* attack of aqueous F⁻ that breaks the Si–Si bond of the SiGe cluster model SiH(GeH3)(SiH3)-SiH3, 3 extra explicit H2O, [etchant] = 1 M, associative pathway: LC-ωPBE-D3(BJ)/SMD//B3LYP-D4 (remark: this method missed its lab check; no saddle was found, so a constrained structure stands in for it) ΔG_TS2 (Si-Si breaking, T = 25 °C, relative to the free reactants) 128.5 kJ mol⁻¹
* reaction CH2N(CH2)CHCH* → CH2NCH2* + C2H2* on Ni-terminated δ-Ni2Si(100) (axes b < a < c): RPBE//rev-vdW-DF2 (remark: not checked against measurements) reaction energy for separately adsorbed reactants and products -0.10 eV